Calculated properties

Crystal & Symmetry & Case & Method & Remark & Result \\
\hline
AlGa2Te3 & C2/m & +2.4% uniaxial strain along [010], other dimensions held & r²SCAN0 & - & calculated energy band gap 2.6 eV \\
Sn2NiSrSi & I4mm & - & DFT (PBEsol) & - & heat of formation -0.5 eV per atom \\
Au4Ag2ZnCd & I4/mmm & +1% uniaxial strain along [110] & PET-MAD-S 1.6 (machine-learned potential) & without LO-TO splitting & maximum zone-center phonon frequency (no LO-TO splitting) 164 cm⁻¹ \\
ordered CuIn0.5Al0.5Te0.5Se1.5 & P1 & - & HSE12s & - & calculated lowest direct bandgap 1.565 eV \\
ScSbFe2O6 & R3 & on the lattice of ScSbNi2O6 & optB86b-vdW & - & magnetic moment per atom 0.8 Bohr magnetons per atom \\
aluminium oxide & R3m & +2.4% biaxial strain in the (10-10) plane & DFT (PBEsol) & - & total energy per atom referenced to zero strain 10.81 meV atom⁻¹; mean biaxial stress (tension positive) 7.757 GPa \\
YTeH & P-6m2 & -3.6% uniaxial strain along [0001] & DD-RSH-CAM & - & calculated energy band gap 1.8 eV \\
LaNaSe2 & R-3m & - & DFT (r2SCAN) & - & atomic volume 29 Å3/atom \\
LaGe2TaO8 & I-4 & - & DFT (r2SCAN) & - & hole effective mass (harmonic mean over directions) 1.401 m0 \\
Mg2Cd4S3Se3 & Cm & - & GW (G₀W₀@r²SCAN) & - & calculated lowest direct bandgap 1.525 eV \\
FeKO6Cl & P312 & - & PBE0 & - & atomic volume 13 Å3/atom \\
AlRbSi & P-6m2 & - & PET-MAD-S 1.6 (machine-learned potential) & - & elastic tensor component C44 14.26 GPa; Poisson's ratio ν_H in the Hill approximation 0.217; longitudinal sound velocity v_l (polycrystalline) 5.177 km s⁻¹; polycrystalline transverse sound velocity 3.111 km s⁻¹; elastic Debye temperature θ_D 329.4 K \\
YbBaB2O6 & R-3 & - & DFT (PBEsol) & - & ρ_calc 5.177 g/cm^3; average nearest-neighbor distance 1.587 Å; unit-cell edge length a 5.199 Å; lattice constant c 17.60 Å; average nearest-neighbor distance at the 6-coordinate Yb site 2.194 Å \\
Al5Mn & P-62m & +1% biaxial strain in the (0001) plane & DFT-LDA & - & lowest zone-center optical phonon frequency (negative if imaginary) 172.1 cm⁻¹ \\
NbPtS3Se & P3m1 & - & hybrid DFT (HSE06) & doubtful: it includes the strain energy of another functional's geometry & heat of formation -0.7 eV per atom \\
RuCrTa2 & Fm-3m & - & DFT (PBEsol) & - & lowest zone-center optical phonon frequency (negative if imaginary) 168.6 cm⁻¹ \\
MgRaPH & P3m1 & -0.5% biaxial strain in the (0001) plane & DFT (r2SCAN) & - & static ε_r 14 \\
Ag5Pt & P-6m2 & - & DFT (r2SCAN) & - & heat of formation 0.0 eV per atom \\
Ni4PtPdFe2B4 & Amm2 & - & DFT (PBEsol) & - & average DOS within approximately ±0.4 eV of the Fermi level 0.775 states/eV per atom; spin polarization P close to the Fermi level -25.55 %; highest phonon frequency at q = 0 for the cell used in the calculation 562.9 cm⁻¹; maximum spin magnetic moment on a single atom 1.874 Bohr magnetons; excess enthalpy over a mechanical mixture of Fmm2 FePdNi2B2 and Fmm2 FePtNi2B2 -0.412 meV atom⁻¹ \\
LuYLi6As4 & C2/m & - & AM05 & doubtful: it includes the strain energy of another functional's geometry & excess enthalpy over a mechanical mixture of P-3m1 Li3YAs2 and P-3m1 Li3LuAs2 0.836 meV atom⁻¹ \\
TiYBr2Cl4 & P1 & - & r²SCAN+D3(BJ) & - & mean separation ⟨d⟩ between titanium and its 6 closest neighbors 2.489 Å \\
PbSb2O6-type CaSb2O6 & P-31m & - & rev-vdW-DF2 & - & calculated lowest direct bandgap 2.952 eV \\
TiRu2In & Fm-3m & - & HISS & - & calculated energy band gap 0.0 eV \\
ordered AlP0.6As0.4 & Imm2 & - & DFT (PBEsol) & - & lowest zone-center optical phonon frequency (negative if imaginary) 82.63 cm⁻¹ \\